Computed values

RPBE predicts that an ordered alloy with germanium at a site fraction x = 1/16 on the copper sublattice of Cu in No. 225 (Cu15Ge cell with Im-3m symmetry, no net charge) has a mean lattice constant a (of the host's cell) of 3.694 Å. PBEsol predicts that an ordered alloy with niobium at a site fraction x = 1/8 on the titanium sublattice of titanium nitride TiN in No. 225 (neutral Ti7NbN8 cell of symmetry Fm-3m) has a mean lattice constant a (of the host's cell) of 4.229 Å.